Simulation summary

Within r2SCAN on r2SCAN+rVV10 geometries, a C atom (in C3H9Si; bonded to 3 H and Si; one of 3 alike) of the adsorbed product of the step SiMe3(NMe2) → SiMe3* + NMe2* on bare Si(100) in the p(2×2) buckled-dimer reconstruction (areal coverage of 0.85 per square nanometer) (remark: the product may have lower forms) is found to have a Bader charge of C (ground state) of -0.72 e, a Bader charge of C (with the core hole, counting its charge) of -1.40 e, an adsorbate's gain of Bader electrons with the core hole (which overstates the charge transfer) of 0.52 and a range of the initial-state C 1s shifts over the like atoms (highest less lowest) of 0.07 eV.